Sm$_{2}$OS$_{2}$ [P2$_{1}$/c, No. 14], temperature: 600 K by r²SCAN -> cubic anharmonic force as a percentage of the harmonic force at classical thermal displacements 22, Γ$_{4ph}$ as a percentage of Γ$_{total}$ for heat-carrying phonons 7, Wigner coherence term as a percentage of total κ$_{L}$ 17